Compound  Space group  System  Functional  Remark  Result
tetragonal La2RuIrP2O2  P-4m2, No. 115  neutral Ir vacancy, 32-atom simulation cell, with respect to the elemental phases  MACE-MPA-0 (machine-learned potential)  -  formation energy 2.04 eV
monoclinic PbCd2SeTe2  Cm, No. 8  -  DFT (LDA)  doubtful: it includes the strain energy of another functional's geometry  ΔE_f -0.28 eV atom⁻¹
Nb6FeRh  Pm-3  Ag substituting for Rh, 1 in 4  DFT-HSE06  doubtful: the average over energy may be far from the value at the Fermi level itself, and can even change the other way  DOS within ~0.4 eV of E_F 0.509 states/eV per atom
beta-molybdenum monoboride  -  (100) facet, slab thickness = 9.4 Å  DFT-HSE06  -  electron work function 4.35 eV
tetragonal Sr2Pt4Zn3Al  P-4m2, No. 115  Cu dopant on a Pt site (site 2 of 3), 12.5% Cu-doped  DFT-r2SCAN  -  unit cell dimension a 4.271 angstrom; unit-cell edge length c 10.61 angstrom; average nearest-neighbor distance at the 4-coordinate dopant site 2.495 angstrom; change in average atomic volume -0.185 %
tetragonal Ta4Mo5  I4/mmm, No. 139  (110) facet, slab thickness = 13.6 Å  MS0  -  DOS within ~0.2 eV of E_F 0.756 states/eV per atom
rhombohedral Ta6Ru7  R-3m, No. 166  (10-11) facet, slab thickness = 4.4 Å  DFT-r2SCAN  -  DOS within ~0.2 eV of E_F 1.059 states/eV per atom
trigonal LaPdTl  P31m, No. 157  neutral N at an interstitial site, periodic cell with 27 atoms  DFT-r2SCAN  -  maximum displacement of a host atom from its unrelaxed position 0.273 angstrom
rhombohedral ordered PbS0.75Se0.25  R-3m, No. 166  neutral S vacancy (site 2 of 2), 32-atom simulation cell, with respect to the elemental phases  MACE-MPA-0 (machine-learned potential)  -  formation energy 1.97 eV
calcium  -  (0001)-oriented slab, about 13 Å thick, with cadmium in place of the outermost calcium  DFT (LDA)  -  computed bandgap energy 0.00 eV
In2Te5(I)  Cc  Sn substituting for Te (site 1 of 5), 5% Sn  GW (G₀W₀@r2SCAN)  -  computed largest E_g near the Fermi energy 0.947 eV; computed energy separation between the highest filled and lowest empty states 0.947 eV
La2FeIr3P4  P-4m2  -  DFT-PBEsol  -  DOS within ~0.4 eV of E_F 0.540 states/eV per atom
cubic ordered RuGe0.5Si0.5  Fm-3m, No. 225  Fe dopant on a Ru site, site fraction 1/16  SevenNet-0 (machine-learned potential)  -  substitution energy E_sub 0.60 eV
hexagonal Co3Ru3Ge2Si  P-62m, No. 189  -  optB88-vdW  doubtful: it includes the strain energy of another functional's geometry  formation energy referenced to the P-62m phases of Ru6Ge2Si and Co6Ge2Si 10.38 meV per atom
trigonal Mg3Ag2Ga4Al2  P-3m1, No. 164  (0001) facet, slab thickness = 12.2 Å  DFT (LDA)  -  electron work function 4.23 eV
tetragonal PdAuAl4  P4/mmm, No. 123  (101) facet, slab thickness = 6.9 Å  TM  -  DOS within ~0.2 eV of E_F 0.556 states/eV per atom
orthorhombic Ba2CdSb2  Ibam, No. 72  -  DD-RSH-CAM  -  computed largest E_g near the Fermi energy 0.822 eV; computed energy separation between the highest filled and lowest empty states 0.822 eV
orthorhombic ruthenium diboride  -  P dopant on a B site, site fraction 1/16  DFT-r2SCAN  -  DOS within ~0.4 eV of E_F 0.263 states/eV per atom
monoclinic RuFeTe4  P2/m, No. 10  -  PBE0  -  computed largest E_g near the Fermi energy 1.913 eV; computed energy separation between the highest filled and lowest empty states 1.913 eV
trigonal MnNiCl6  P-31m, No. 162  neutral native Cl interstitial, periodic cell with 24 atoms  rVV10  -  computed largest E_g near the Fermi energy 0.722 eV; computed energy separation between the highest filled and lowest empty states 0.722 eV
orthorhombic Ti5Pt5Ge2Si3  Imm2, No. 44  vanadium dopant on a Ti site (site 1 of 3), site fraction 1/10  optPBE-vdW  -  cell spin magnetic moment 0.991 μB; highest spin moment of any atom 0.960 μB
monoclinic NbW3S7Se  Cm, No. 8  -  r2SCAN+D3(BJ)-ATM  -  DOS within ~0.4 eV of E_F 0.268 states/eV per atom
epsilon-indium sulfide  -  Pd dopant on an In site, 6.25% Pd-doped  PBEsol+SOC  doubtful: the moment doesn't fit the electron count, so bands are partly filled on this k-mesh  cell spin magnetic moment 0.747 μB; highest spin moment of any atom 0.271 μB; maximum absolute site-resolved orbital moment m_orb 0.033 μB
NbNiAs  Pnma  (100) surface, 6.2 Å film  DFT-r2SCAN  -  electron work function 4.84 eV
Mo3WReS9Te  Cm  -  r2SCAN+D3(BJ)  -  ΔE_f -0.83 eV atom⁻¹
wurtzite-stannite Cu2CdSiSe4  -  C dopant on a Se site (site 2 of 3), site fraction 1/16  DD-RSH-CAM  -  computed energy separation between the highest filled and lowest empty states 0.302 eV; highest spin moment of any atom 0.210 μB
cubic uranium trisilicide  Pm-3m, No. 221  (111) facet, slab thickness = 11.5 Å  r2SCAN+rVV10  -  γ_surf 1.75 J m-2
HfZr2S6  R-3  sheet, 1 layer  N12-SX  -  IP 7.02 eV
trigonal Ba3ZrFe2O9  P-3m1, No. 164  K dopant on a Ba site (site 2 of 2), site fraction 1/9  MS1  doubtful: it includes the strain energy of another functional's geometry  substitution energy E_sub 1.40 eV
Ti2NbRu3  -  (110)-oriented slab, ~9 Å thick ({110} of the parent cubic lattice)  DFT-HSE06  -  computed bandgap energy 0.00 eV
V3Al  Fm-3m  (110) surface, 8.5 Å film  DFT-r2SCAN  -  electron work function 4.69 eV
rhombohedral Sc3C  R-3m, No. 166  neutral Sc vacancy (3-fold site), periodic cell with 36 atoms  HISS  -  DOS within ~0.4 eV of E_F 0.631 states/eV per atom